Calculated properties

Crystal & System & Theory & Remark & Binding energy of the Ru 3d5/2 photoemission line (zero at the Fermi level, calibrated using one measured line) [eV] & E$_B$(Ru 3d5/2) − E$_B$(substrate Ru 3d5/2) [eV] & Initial-state Ru 3d5/2 chemical shift referenced to the substrate signal [eV] & Final-state (screening) contribution to the Ru 3d5/2 binding energy shift from the substrate line [eV] \\
\hline
Ru(0001)-p(2×2)-O (θ = 1/4, hcp sites) & surface Ru atom (bonded to H and 9 Ru; 1.2 Å below the adsorbate-free surface's top heavy atom) beside intact adsorbed SiMe3(NMe2), surface coverage 0.99 nm⁻² & r²SCAN ΔSCF on r²SCAN+rVV10 geometries & its lab check passed, but had no case like this & 279.55 & -0.44 & -0.40 & -0.04 \\